crystal; symmetry; case; functional; remark; highest zone-center phonon [cm⁻¹]
ordered Ga₀.₂₅Al₀.₇₅N; P-43m, cubic; +1.6% biaxial strain in the (001) plane; PBEsol; without LO-TO splitting; 696